Simulation summary

CaCr₂O₅ in P2₁/m, on the lattice of SrCr2O5; HSE06 (remark: doubtful); calculated Eg 2.3 eV
Cu in Im-3m; HSE03; calculated Eg 0.0 eV; vs experiment: Cu (Fm-3m): band gap 0 eV (a metal, no gap)